Relaxed structures from a DFT study of C on O's site next to F on O's site in Al2O3 (R-3c)

They can include metastable forms, forms that only their symmetry keeps from distorting, and reference structures, such as a clean host or a free molecule. Many lattices were held, and may come from another functional. Learned potentials proposed many of the starting structures, and made any amorphous part.

A supercell with the defect (76 Al, 1 C, 1 F and 112 O atoms, net moment 1 μB), relaxed in HSE06:
190
Lattice="4.7596 10.9917 -4.3321 7.1393 -9.6178 -4.3321 -11.8989 -1.374 -4.3321" pbc="T T T"
Al 0.002 -0.005 -11.089
Al 0.006 -2.753 -10.598
Al -2.378 1.372 -10.594
Al 2.386 1.374 -10.598
O -3.111 -5.385 -9.752
O -0.921 -4.122 -9.751
O -3.099 -2.863 -9.76
O -0.715 -1.267 -9.777
O -3.303 0.001 -9.758
O 1.467 -0.001 -9.754
O -0.714 1.268 -9.775
O 1.657 2.861 -9.758
O 1.654 -2.86 -9.749
O 4.031 -1.259 -9.747
O 6.207 0.006 -9.732
O 4.026 1.264 -9.742
O -3.101 2.853 -9.734
O -0.923 4.116 -9.744
O -3.107 5.377 -9.744
Al -4.76 -5.498 -8.909
Al -0.003 -5.492 -8.903
Al -2.364 -1.367 -8.925
Al 2.387 -1.379 -8.907
Al 7.141 -1.369 -8.904
Al -4.765 2.748 -8.899
Al 0.009 2.74 -8.945
Al 4.749 2.749 -8.892
Al -2.381 6.865 -8.905
Al 0.03 0.001 -8.455
Al -4.762 -8.245 -8.427
Al -2.385 -4.118 -8.429
Al 2.38 -4.121 -8.42
Al -4.764 -0.017 -8.427
Al 4.763 0.002 -8.421
Al 9.517 0 -8.43
Al -2.377 4.115 -8.414
Al 2.393 4.132 -8.438
Al -4.756 8.241 -8.424
O -1.6 -0.101 -7.668
O -3.834 -9.62 -7.591
O -6.412 -8.354 -7.58
O -1.653 -8.354 -7.584
O -4.035 -6.762 -7.585
O 0.71 -6.743 -7.567
O -6.219 -5.503 -7.583
O -1.466 -5.488 -7.581
O 3.3 -5.484 -7.561
O -4.038 -4.241 -7.591
O 0.728 -4.228 -7.58
O 5.496 -4.238 -7.586
O -6.416 -2.642 -7.586
O -1.641 -2.636 -7.588
O 3.114 -2.636 -7.581
O 7.87 -2.635 -7.583
O -3.841 -1.406 -7.633
O 0.938 -1.372 -7.59
O 5.684 -1.377 -7.582
O 10.446 -1.375 -7.59
O -6.411 -0.117 -7.578
O 3.115 -0.113 -7.578
O 7.867 -0.111 -7.583
O -4.048 1.486 -7.593
O 0.754 1.505 -7.598
O 5.481 1.487 -7.57
O 10.248 1.487 -7.589
O -1.432 2.727 -7.555
O 8.061 2.75 -7.573
O -6.216 2.751 -7.574
O 3.302 2.755 -7.581
O -4.029 4.008 -7.58
O 0.738 4.043 -7.605
O 5.482 4.016 -7.563
O -6.407 5.608 -7.58
O -1.651 5.601 -7.576
O 3.109 5.615 -7.583
O -3.837 6.866 -7.582
O 0.924 6.876 -7.581
O -6.406 8.13 -7.593
O -1.656 8.123 -7.576
O -4.031 9.728 -7.583
Al -2.407 1.329 -6.811
Al -7.141 -6.871 -6.735
Al -2.383 -6.869 -6.747
Al 2.343 -6.831 -6.692
Al -4.763 -2.751 -6.742
Al 0.011 -2.739 -6.744
Al 4.764 -2.748 -6.739
Al 9.523 -2.745 -6.741
Al -7.134 1.375 -6.73
Al 2.397 1.37 -6.741
Al 7.137 1.373 -6.737
Al -4.756 5.493 -6.736
Al -0.001 5.531 -6.739
Al 4.757 5.499 -6.731
Al -2.382 9.615 -6.737
Al -4.761 -5.495 -6.261
Al -0.015 -5.487 -6.257
Al 4.752 -5.494 -6.254
Al -7.147 -1.38 -6.257
Al -2.386 -1.403 -6.284
Al 2.386 -1.377 -6.259
Al 7.142 -1.374 -6.258
Al -9.52 2.748 -6.255
Al 0.09 2.847 -6.339
Al -2.383 6.877 -6.26
Al 2.384 6.881 -6.259
Al 7.14 6.866 -6.251
Al 2.36 -9.601 -6.233
Al -4.749 2.748 -6.236
Al 4.763 2.752 -6.25
O 4.03 -9.723 -5.411
O 1.629 -8.121 -5.371
O 6.406 -8.126 -5.415
O -0.927 -6.865 -5.412
O 3.833 -6.851 -5.391
O -3.109 -5.614 -5.421
O 1.637 -5.598 -5.401
O 6.408 -5.61 -5.425
O -5.499 -4.029 -5.415
O -0.732 -4.007 -5.414
O 4.034 -4.008 -5.412
O -8.07 -2.754 -5.415
O -3.317 -2.795 -5.433
O 1.468 -2.753 -5.415
O 6.218 -2.75 -5.419
O -10.248 -1.486 -5.416
O -5.523 -1.523 -5.407
O -0.692 -1.489 -5.425
O 4.032 -1.488 -5.416
O -7.872 0.111 -5.418
C -3.047 0.134 -5.382
O 1.652 0.109 -5.409
O 6.405 0.11 -5.423
O -10.445 1.372 -5.421
O -5.7 1.387 -5.399
F -0.664 1.43 -5.431
O 3.837 1.373 -5.412
O -7.876 2.641 -5.411
O 6.409 2.635 -5.411
O -3.089 2.714 -5.416
O 1.673 2.653 -5.428
O -5.487 4.238 -5.408
O -0.705 4.235 -5.424
O 4.034 4.238 -5.409
O -3.3 5.513 -5.41
O 1.464 5.503 -5.417
O 6.217 5.497 -5.409
O -0.727 6.761 -5.416
O 4.033 6.76 -5.417
O 1.654 8.358 -5.411
O 6.411 8.352 -5.415
O 3.834 9.621 -5.42
Al 4.751 -8.238 -4.569
Al -2.388 -4.124 -4.578
Al 2.384 -4.12 -4.566
Al -9.517 0.001 -4.576
Al -4.78 -0.035 -4.56
Al 4.76 -0.006 -4.571
Al -2.367 4.15 -4.577
Al 2.391 4.132 -4.567
Al 4.759 8.245 -4.576
Al 0.039 -0.072 -4.507
Al 2.37 -6.872 -4.068
Al -0.003 -2.77 -4.097
Al 4.761 -2.751 -4.092
Al -4.762 -2.749 -4.097
Al -7.138 1.38 -4.087
Al 2.39 1.378 -4.09
Al 0.013 5.5 -4.091
Al 4.765 5.497 -4.085
Al -2.557 1.413 -4.016
O -1.656 -2.851 -3.255
O -1.444 0.031 -3.257
O 0.736 1.255 -3.253
O -1.652 2.845 -3.27
O 0.924 4.118 -3.254
O 3.104 -5.384 -3.238
O 0.923 -4.124 -3.245
O 3.11 -2.864 -3.247
O -4.063 -1.28 -3.2
O 0.729 -1.281 -3.236
O -6.235 -0.003 -3.242
O 3.299 -0.005 -3.249
O 3.112 2.862 -3.248
O 3.109 5.386 -3.25
O -4.109 1.307 -3.131
Al -2.391 -1.36 -2.421
Al 2.384 -1.381 -2.4
Al -0.003 2.745 -2.412
Al -0.004 0.005 -1.901
